Crystal; Space group; Theory; Atomic volume [Å³/atom]
PtAuAl4; P4/mmm; r²SCAN; 18
Cu2Pd; #227; r²SCAN; 13